Computed values

According to hybrid DFT (HSE06), a (001) slab of Ti₂MoC₃ (Pnma) (9.1 Å thick film) (remark: doubtful: it includes the strain energy of another functional's geometry) has a surface energy per unit area of 3.49 J m⁻².
At the PET-OMat-S (machine-learned potential) level, a (110) slab of CoPtZn₂ (Fm-3m) (6.2 Å thick film) shows a surface energy per unit area of 1.41 J m⁻².
According to DFT-PBEsol, the (11-20) surface of LiTaO2 (P63/mmc) (4.3 Å film) has a surface energy per unit area of 2.41 J m⁻².
At the DFT (r2SCAN) level, a (100) slab of ScRu₂Ga₂ (P4/mbm) (3.5 Å thick film) shows a surface energy per unit area of 1.84 J m⁻².